PBEsol predicts that phosphorus incorporated on the oxygen sublattice (P_O) in rutile SnO₂ (q = +3, off-site relaxation to a geometry resembling P_i + neighboring vacancy) has an interatomic distance from P to its 3rd nearest O among the neighbours of P and of its original site of 3.74 Å and a P–O bond-stretching force constant (3rd closest O atom among the neighbours of P and of its original site) of -0.8 eV/Å².